DFT results

Q: What does r2SCAN give for the Al-vacancy pair (Al_{Ti}–V_{O}) in anatase titanium dioxide (charge +1) (remark: such values missed their lab check, which had only other elements; HSE06 may give another structure)?
A: The initial-state Ti 2p core-level binding energy shift relative to the pristine crystal for an atom 2.6 Å from the defect center is -0.44 eV, the initial-state Ti 2p core-level binding-energy shift relative to the perfect crystal (single atom 3.2 Å from the defect center, lower value of the 2 inequivalent sites at that distance) is -0.37 eV, the initial-state chemical shift of the titanium 2p binding energy, referenced to the perfect lattice, for the atom with the higher value of 2 distinct kinds lying 3.2 Å from the centre of the defect is -0.02 eV, the initial-state Ti 2p core-level binding energy shift relative to the pristine crystal for an atom 3.3 Å from the defect center is -0.03 eV and the initial-state Ti 2p core-level binding energy shift relative to the pristine crystal for an atom 3.5 Å from the defect center is 0.20 eV.